1. amorphous In-Ga-Zn oxide (In:Ga:Zn = 3:1:1), In atom (bonded to 5 O; 3.33 Å from the defect) at interstitial H (charge -1; as H on metal; nearest metals Zn at 1.6 Å, Ga at 1.8 Å, In at 3.1 Å, In at 3.3 Å and In at 3.3 Å): r²SCAN (remark: such values missed their lab check, which had only other elements; a learned potential made the glass; usually not the lowest form at this charge) ¹¹⁵In C_Q 274 MHz, electric-field-gradient (EFG) asymmetry η 0.48